DFT results

According to r2SCAN+rVV10, LaSeBr (Pnma) has a net spin moment of 0.00 μB/atom.

According to DFT (r2SCAN), YbNiPH (P4/nmm, tetragonal) has a net spin moment of 0.00 μB/atom.

According to DFT (r2SCAN), Nb$_{4}$B$_{7}$ (P-6m2, hexagonal) has a net spin moment of 0.00 μB/atom.

At the rev-vdW-DF2 level, NbOBr2F (Imm2) shows a net spin moment of 0.00 μB/atom.

At the DFT (r2SCAN) level, Cs$_{2}$CaPbH$_{6}$ (P4/mmm, tetragonal) shows a net spin moment of 0.00 μB/atom.

According to DFT (r2SCAN), NaLi$_{2}$(NO$_{3}$)$_{3}$ (C2/c, monoclinic) has a net spin moment of 0.00 μB/atom.

According to DFT (r2SCAN), sodium hydroselenide (NaHSe) (P2$_{1}$/m, monoclinic) has a net spin moment of 0.00 μB/atom.

According to r2SCAN+rVV10, Na6HSe2Cl (Fm-3m) has a net spin moment of 0.00 μB/atom.

According to r2SCAN+rVV10, beta-caesium tin bromide has a net spin moment of 0.00 μB/atom.

According to DFT (r2SCAN), Ni$_{3}$In$_{2}$Sb (P-6m2, hexagonal) has a net spin moment of 0.00 μB/atom.

At the r2SCAN+D4 level, BiSbSeS2 (P3m1) shows a net spin moment of 0.00 μB/atom.

At the DFT (r2SCAN) level, Li$_{5}$Pt$_{6}$P$_{6}$ (Im-3m, cubic) shows a net spin moment of 0.00 μB/atom.